We ran DFT-r2SCAN on Ba3Pd2In9 (No. 71) and found that its ħω_p (intraband, unscreened) is 2.72 eV, its lowest principal unscreened plasma frequency is 2.31 eV, its ħω of the lowest plasmon is 10.74 eV, its LSPR quality factor −ε′/ε″ (λ = 633 nm) is 0.16, its solar absorptance of an opaque sample is 39 % and its VLT (10 nm film) is 24 %. We ran DFT-r2SCAN on BaPd2In9 (No. 191) and found that its ħω_p (intraband, unscreened) is 4.07 eV, its lowest principal unscreened plasma frequency is 4.00 eV, its ħω of the lowest plasmon is 11.18 eV, its LSPR quality factor −ε′/ε″ (λ = 633 nm) is 0.84, its solar absorptance of an opaque sample is 27 % and its VLT (10 nm film) is 18 %.